Simulation summary

Within PBE0-D3(BJ)/SMD//B3LYP-D4, the aqueous cleavage of the Si-B bond of SiF3-BH3⁻ (a cluster model of boron-doped silicon) by HF (3 further explicit waters, etchant at 1 mol/L, associative path) (remark: this method missed its lab check) is found to have a reactant-complex free energy at 25 °C, referenced to the free reactants of 29.4 kJ mol⁻¹, a G_rel of the 1st intermediate (adduct, T = 25 °C, referenced to separated reactants) of 80.1 kJ mol⁻¹, a TS2 free energy referenced to the free reactants (H-transfer step, T = 25 °C) of 120.1 kJ mol⁻¹, a ΔG of the second intermediate vs. separated reactants (adduct, 25 °C) of 0.8 kJ mol⁻¹, a Gibbs free energy of TS3 (Si-B bond cleavage) relative to the separated reactants at 25 °C of 31.6 kJ mol⁻¹ and a ΔGPC relative to isolated reactants (T = 25 °C) of -38.1 kJ mol⁻¹.
Within r2SCAN-D4/SMD//B3LYP-D4, solution-phase oxidation of the Ge-Ge linkage of Ge(OH)₃-GeH₃ (a molecular cluster representing germanium) by H₂O₂ together with F⁻ in water (3 further explicit waters, etchant at 1 mol/L, its parts already together, multistep oxidation) (remark: this method missed its lab check) is found to have a reactant-complex free energy at 25 °C, referenced to the free reactants of 4.7 kJ mol⁻¹, a first transition-state free energy with respect to infinitely separated reactants (germanium–oxygen bond formation and hydrogen transfer, 25 °C) of 43.1 kJ mol⁻¹, a ΔG(separated reactants → intermediate adduct) at 25 °C of 40.1 kJ mol⁻¹, a Gibbs free energy change from the free reactants to the second transition state (Ge–O bond forms as the Ge–Ge and O–O bonds break, with 2 hydrogen transfers) at 25 °C of 60.8 kJ mol⁻¹ and a ΔGPC relative to isolated reactants (T = 25 °C) of -354.1 kJ mol⁻¹.
hydrolysis of SiH(CH₃)₂-OSiH₃ at the Si-O bond by H2O in water (cluster model of a silylated oxide or low-k film) (3 further explicit waters, in pure water, direct path with no adduct) was studied in ωB97M-V/SMD//B3LYP-D4 (remark: this method missed its lab check), where its reactant-complex free energy at 25 °C, referenced to the free reactants equals 23.1 kJ mol⁻¹, its Gibbs free energy of the transition state (Si–O formation, Si–O cleavage and 4 H transfers) relative to the separated reactants at 25 °C equals 120.8 kJ mol⁻¹ and its ΔGPC relative to isolated reactants (T = 25 °C) equals 30.3 kJ mol⁻¹.
the oxidation of the Zn–S bond in the ZnS cluster model Zn(OH)(H₂O)₂-SH by Br₂ in aqueous solution (3 further explicit waters, etchant at 1 mol/L, multistep oxidation) was studied in PBE0-D3(BJ)/SMD//B3LYP-D4 (remark: this method missed its lab check; includes the metal's uptake of water; the metal may hold too few waters), where its reactant-complex free energy at 25 °C, referenced to the free reactants equals -2.2 kJ mol⁻¹, its ΔG of TS1 for S-Br bond formation at 25 °C with respect to the separate reactants equals 4.4 kJ mol⁻¹, its ΔG(INT1) relative to the separated reactants, bond intact and no new ligand but water on the metal, 25 °C equals -57.4 kJ mol⁻¹, its Gibbs energy of intermediate II relative to the separated reactants, post-oxidant-cleavage, bond intact, no new non-water group on the metal, 25 °C equals -150.4 kJ mol⁻¹, its Gibbs energy of the third intermediate relative to the separated reactants (with the bond whole and a new group other than water on the metal after the oxidant has split, 25 °C) equals -171.6 kJ/mol and its ΔG_TS4 relative to the sum of the isolated reactants (Zn-S scission, T = 25 °C) equals -120.8 kJ mol⁻¹.
Within ωB97M-V/SMD//B3LYP-D4, peroxyacetic acid/HF oxidation of the Si-Si bond in the silicon cluster model SiH₂(OH)-SiH₃, in water (3 further explicit waters, etchant at 1 mol/L, its parts already together, multistep oxidation) (remark: this method missed its lab check) is found to have a reactant-complex free energy at 25 °C, referenced to the free reactants of 25.8 kJ mol⁻¹, a first transition-state free energy with respect to infinitely separated reactants (silicon–oxygen bond formation and hydrogen transfer, 25 °C) of 68.8 kJ mol⁻¹, a ΔG(separated reactants → intermediate adduct) at 25 °C of 67.0 kJ mol⁻¹, a Gibbs free energy change from the free reactants to the second transition state (Si–O bond forms as the Si–Si and O–O bonds break, with 3 hydrogen transfers) at 25 °C of 85.7 kJ mol⁻¹ and a ΔGPC relative to isolated reactants (T = 25 °C) of -522.0 kJ mol⁻¹.
aqueous-phase scission of the germanium–silicon bond in Ge(SiH₃)(OH)₂-SiH₃ (a molecular model for SiGe) by the OH⁻ ion (6 further explicit waters, etchant at 1 mol/L, associative path) was studied in PBE0-D3(BJ)/SMD//B3LYP-D4 (remark: this method missed its lab check), where its reactant-complex free energy at 25 °C, referenced to the free reactants equals -3.7 kJ mol⁻¹, its Gibbs activation energy ΔG‡ of TS1 measured from the separate reactants (2 H transfers with formation of the Ge-O bond, 25 °C) equals 27.3 kJ mol⁻¹, its G_rel of the 1st intermediate (adduct, T = 25 °C, referenced to separated reactants) equals 21.4 kJ mol⁻¹, its Gibbs energy at 25 °C of the second transition state, where the germanium–silicon bond breaks, referenced to infinitely separated reactants equals 71.8 kJ mol⁻¹, its second-intermediate free energy referenced to the free reactants (bond broken, entering group bonded to the centre, 25 °C) equals 62.1 kJ mol⁻¹ and its Gibbs free energy of TS3 (H transfer) relative to the separated reactants at 25 °C equals 66.8 kJ mol⁻¹.
Within r2SCAN-D4/SMD//B3LYP-D4, the cleavage of the Ga–O bond in the Ga(OH)₂(H₂O)–OZn(OH)(H₂O)₂ cluster (a model of In, Ga, Zn or Sn oxide, e.g. IGZO or ITO) by aqueous HCl (3 further explicit waters, etchant at 1 mol/L, its parts already together, a path on which the metal first binds the new group) (remark: this method missed its lab check; includes the metal's uptake of water; the metal may hold too few waters; forms with a further bridge, which can be much lower, were left out) is found to have a reactant-complex free energy at 25 °C, referenced to the free reactants of -69.5 kJ mol⁻¹, a ΔG of TS1 for Ga-Cl bond formation at 25 °C with respect to the separate reactants of -42.1 kJ mol⁻¹ and a ΔGPC relative to isolated reactants (T = 25 °C) of -42.0 kJ mol⁻¹.
the aqueous cleavage of the Sc-O bond of Sc(OH)2(H2O)-OSi(OH)3 (a cluster model of a silicate of Sc) by HF with H3O⁺ (3 further explicit waters, etchant at 1 mol/L, its parts already together, a path on which the metal first binds the new group) was studied in ωB97M-V/SMD//B3LYP-D4 (remark: this method missed its lab check; includes the metal's uptake of water; the metal may hold too few waters; forms with a further bridge, which can be much lower, were left out), where its reactant-complex free energy at 25 °C, referenced to the free reactants equals -129.4 kJ mol⁻¹, its ΔG of TS1 for Sc-F bond formation at 25 °C with respect to the separate reactants equals -103.0 kJ mol⁻¹, its free energy of intermediate 1 (bond not yet cleaved, new ligand other than water bound to the metal) at 25 °C with respect to the separated reactants equals -157.8 kJ mol⁻¹, its G(TS2, 2 H transfers) − G(separated reactants) at 25 °C equals -112.5 kJ mol⁻¹, its Gibbs free energy of the second intermediate (bond intact, new non-water ligand on the metal) relative to the separated reactants at 25 °C equals -128.0 kJ mol⁻¹ and its Gibbs free energy of TS3 (Sc-O bond cleavage) relative to the separated reactants at 25 °C equals -106.1 kJ mol⁻¹.
Within ωB97M-V/C-PCM//B3LYP-D4, Si-Ge bond breaking by F⁻(aq) in SiGe modeled as a Si(GeH₃)(OH)₂-GeH₃ cluster (1 further explicit water, etchant at 1 mol/L, associative path) (remark: this method missed its lab check; with so few waters the separated reactants lie too high, so the etchant seems too reactive) is found to have a reactant-complex free energy at 25 °C, referenced to the free reactants of -19.0 kJ mol⁻¹, a ΔG of TS1 for Si-F bond formation at 25 °C with respect to the separate reactants of 6.0 kJ mol⁻¹, a G_rel of the 1st intermediate (adduct, T = 25 °C, referenced to separated reactants) of -27.0 kJ mol⁻¹, a Gibbs energy at 25 °C of the second transition state, where the silicon–germanium bond breaks, referenced to infinitely separated reactants of -25.8 kJ mol⁻¹, a second-intermediate free energy referenced to the free reactants (bond broken, entering group bonded to the centre, 25 °C) of -44.5 kJ mol⁻¹ and a Gibbs free energy of TS3 (H transfer) relative to the separated reactants at 25 °C of -24.0 kJ mol⁻¹.
Within ωB97M-V/C-PCM//B3LYP-D4, the aqueous cleavage of the Si-Si bond of Si(SiH3)(OH)2-SiH3 (a cluster model of silicon) by F⁻ (1 further explicit water, etchant at 1 mol/L, associative path) (remark: this method missed its lab check; with so few waters the separated reactants lie too high, so the etchant seems too reactive) is found to have a reactant-complex free energy at 25 °C, referenced to the free reactants of -17.4 kJ mol⁻¹, a ΔG of TS1 for Si-F bond formation at 25 °C with respect to the separate reactants of 1.0 kJ mol⁻¹, a G_rel of the 1st intermediate (adduct, T = 25 °C, referenced to separated reactants) of -14.6 kJ mol⁻¹, a ΔG(separated reactants → TS2) for Si–Si bond cleavage at 25 °C of -13.1 kJ mol⁻¹, a second-intermediate free energy referenced to the free reactants (bond broken, entering group bonded to the centre, 25 °C) of -22.6 kJ mol⁻¹ and a Gibbs free energy of TS3 (H transfer) relative to the separated reactants at 25 °C of -12.9 kJ mol⁻¹.
Within ωB97M-V/C-PCM//B3LYP-D4, OH⁻ attack in water that cleaves the Ge–O bond of Ge(OH)F₂-OSiH₃ (a molecular model of SiGe oxide) (3 further explicit waters, etchant at 1 mol/L, associative path) (remark: this method missed its lab check) is found to have a reactant-complex free energy at 25 °C, referenced to the free reactants of -34.2 kJ mol⁻¹, a ΔG of TS1 for Ge-O bond formation at 25 °C with respect to the separate reactants of -26.5 kJ mol⁻¹, a G_rel of the 1st intermediate (adduct, T = 25 °C, referenced to separated reactants) of -33.7 kJ mol⁻¹, a G(TS2, 2 H transfers) − G(separated reactants) at 25 °C of -29.4 kJ mol⁻¹, a ΔG of the second intermediate vs. separated reactants (adduct, 25 °C) of -105.3 kJ mol⁻¹ and a free-energy change at 25 °C on going from the isolated reactants to the third transition state (formation of the Ge-O bond) of -79.5 kJ mol⁻¹.
the aqueous oxidation of the Si-H bond of Si-H on the dimer of a nine-atom cage cut from Si(100) and capped with H (a cluster model of silicon) by H2O2 with NH3 (3 further explicit waters, etchant at 1 mol/L, its parts already together, multistep oxidation) was studied in ωB97M-V/SMD//B3LYP-D4 (remark: this method missed its lab check), where its reactant-complex free energy at 25 °C, referenced to the free reactants equals 26.9 kJ mol⁻¹, its ΔG of TS1 for Si-O bond formation at 25 °C with respect to the separate reactants equals 65.7 kJ mol⁻¹, its ΔG(separated reactants → intermediate adduct) at 25 °C equals 53.2 kJ mol⁻¹ and its ΔGPC relative to isolated reactants (T = 25 °C) equals -377.8 kJ mol⁻¹.